Computed values

When Sc2AuAg (P4/mmm, No. 123) is calculated with MACE-MPA-0 (machine-learned potential), the lowest q = 0 optical phonon frequency ν_opt (minus sign if imaginary) is 66.28 cm-1.
We ran PET-OMat-S (machine-learned potential) on ZrCu2Si2 (I4/mmm, No. 139) and found that its volume is 14.5 Å3/atom.